First-principles data

PBEsol run on tetragonal PbSe2 (space group I4/mcm) (remark: without LO-TO splitting) finished: top zone-centre optical mode = 259 cm-1